When Mg2CdHgZn2Te6 (P2) is calculated with LAK (remark: doubtful: it includes the strain energy of another functional's geometry), the alloy formation enthalpy from the P2 parent compounds MgCdZnTe₃ and MgHgZnTe₃ is -0.169 meV/atom.